First-principles data

With HISS, we obtain for a Si dangling bond (backed by two O and one Si) with Al in place of the Si near the interface of SiO2 on Si(001) (model 2) (0.9 Å into the amorphous SiO2 from interface 1) (remark: one site in one model; one charge is only metastable; the defect moves or rebonds away from this site; the carrier is trapped on other atoms nearby; the same calculation in HSE06 missed its lab check) an ε(-1/-2) − E<sub>VBM</sub>, Si of 1.77 eV.
Calculations on interstitial Si near the interface of HfO2/SiO2 on Si(001) (1.3 Å into the amorphous HfO2 from interface 2, the first interface of SiO2 with HfO2, bonded to 1 Hf + 3 O at charge +2, bonded to 3 O + 1 Si at charge 0) with HISS (remark: one site in one model; one charge is only metastable; includes a wider rearrangement of the stack; its depth differs with its charge; the same calculation in HSE06 missed its lab check) yield an ε(+1/0) − E<sub>VBM</sub>, Si of 1.50 eV.